Formula & Space group & Functional & Result \\
\hline
monoclinic Pd2GeO6 & #12 & TM & mh* (harmonic average over directions) 2.372 m_e \\
hexagonal InFrTe2 & #194 & HSE06 & calculated E_gap 1.09 eV \\